First-principles data

MACE-MPA-0 (machine-learned potential) predicts that Hg3ZnSe4 (mercury zinc selenide) in No. 38 has a volume of 29.0 Å^3/atom.

DFT (PBEsol) gives Ti2GaN (titanium gallium nitride) in No. 194 (ε = +2.25% along [0001], all other strain components zero) a DOS within ~0.2 eV of E_F of 0.416 states/eV per atom, a total energy per atom referenced to zero strain of 5.769 meV atom⁻¹ and a uniaxial stress σ (positive in tension) of 6.339 GPa.

rVV10 predicts that C14H9I in Pnma (at 6 GPa) has an electron effective mass of 0.73 m_0.

DFT (PBEsol) predicts that Cd6S2SeTe3 in P3m1 (+2% uniaxial strain along [0001], other dimensions held) has a total energy per atom referenced to zero strain of 2.415 meV atom⁻¹ and a uniaxial stress σ (positive in tension) of 1.493 GPa.

BLYP gives Hf3Rh intermetallic in No. 223 (remark: without LO-TO splitting) an ω_max(Γ) of 199 cm^-1.

DFT-LDA gives Ti2TaSe4Te2 in No. 156 ((0001) in-plane biaxial strain of -2%) (remark: doubtful: the average over energy may be far from the value at the Fermi level itself, and can even change the other way) a DOS within ~0.2 eV of E_F of 0.849 states/eV per atom.

BEEF-vdW predicts that Co3PtGe4 in C2/m (on the lattice of Co3NiGe4) has a DOS within ~0.2 eV of E_F of 0.456 states/eV per atom.

HSE06 hybrid DFT predicts that Zn3SnHg2S6 (zinc tin mercury sulfide) in No. 1 has a theoretical electronic band gap of 1.41 eV.